| compound | space group | method | remark | formation energy [eV per atom] | expt. |
|---|---|---|---|---|---|
| AlGe2TaO8 | I-4m2 | SevenNet-0 (machine-learned potential) | - | -2.13 | - |
| Pd<sub>2</sub>SiGe | Pmc2<sub>1</sub> | GGA-PBE | doubtful: it includes the strain energy of another functional's geometry | -0.47 | - |
| rhombohedral LaAlO3 | R-3c | WC | doubtful: it includes the strain energy of another functional's geometry | -3.40 | formation enthalpy = -3588 kJ/mol for La2Al2O6 (298 K) |
| TiSe | P63/mmc | SevenNet-0 (machine-learned potential) | - | -1.11 | TiSe (phase not stated): formation enthalpy = -222 kJ/mol (298.15 K, provisional value, uncertainty 42 kJ/mol, phase homogeneity range uncertain, calorimetry) |
| Fe<sub>4</sub>SeTe<sub>3</sub> | Amm2 | PBE+D3(BJ) | - | -0.10 | - |
| α-InCuSe<sub>2</sub> | - | GGA-PBEsol | - | -0.41 | formation enthalpy = -200 kJ/mol |
| Al<sub>2</sub>Ga<sub>2</sub>In<sub>4</sub>Sb<sub>3</sub>As<sub>5</sub> | Pm | PET-OMAD-S (machine-learned potential) | - | -0.17 | - |
| Mo<sub>2</sub>Sn<sub>2</sub>S<sub>7</sub>Se | P3m1 | PBE+D3(BJ) | - | -0.48 | - |
| MgSnBi2 | R3m | SevenNet-l3i5 (machine-learned potential) | - | 0.02 | - |
| Sr<sub>2</sub>N | R-3m | GGA-PBEsol | - | -0.64 | - |
| Bi4Sb4Se6Te5S | Pm | PBEsol+D3 | doubtful: it includes the strain energy of another functional's geometry | -0.27 | - |
| TiZrBa<sub>2</sub>O<sub>6</sub> | P4/mmm | GGA-PBEsol | - | -3.33 | - |
| Sn<sub>4</sub>Cu | Ccce | r2SCAN meta-GGA | doubtful: it includes the strain energy of another functional's geometry | 0.13 | - |
| orthorhombic MgSiN<sub>2</sub> | - | GGA-PBE | - | -1.17 | - |
| W<sub>2</sub>Nb<sub>2</sub>S<sub>5</sub>Te<sub>3</sub> | Cm | DFT-LDA | doubtful: it includes the strain energy of another functional's geometry | -0.82 | - |
| CaZn3Cu2 | Cmmm | GGA-PBEsol | - | -0.21 | - |
| TiSi | Cmmm | PET-OMat-S (machine-learned potential) | - | -0.54 | TiSi (Pnma): formation enthalpy = -164.6 kJ/mol, or -0.853 eV/atom (298 K) |
| t-HfO<sub>2</sub> | - | r2SCAN meta-GGA | - | -3.75 | HfO2 (phase not stated): formation enthalpy = -1113.7 kJ/mol |
| Sn<sub>2</sub>GeSiO<sub>8</sub> | P2/m | optB88-vdW | doubtful: it includes the strain energy of another functional's geometry | -1.85 | - |
| GaInSbP | I2<sub>1</sub>2<sub>1</sub>2<sub>1</sub> | GGA-PBEsol | - | -0.15 | - |
| ZrHfC<sub>2</sub> | R-3m | GGA-PBE | doubtful: it includes the strain energy of another functional's geometry | -1.00 | - |
| Sc<sub>2</sub>Ge<sub>2</sub>S<sub>5</sub> | P-3m1 | PET-OMat-S (machine-learned potential) | doubtful: it includes the strain energy of another functional's geometry | -1.10 | - |
| Ni<sub>2</sub>FeBr<sub>6</sub> | C2/m | GGA-PBEsol | doubtful: it includes the strain energy of another functional's geometry | -0.56 | - |
| NiPtSi<sub>2</sub> | Pmn2<sub>1</sub> | DFT-LDA | - | -0.64 | - |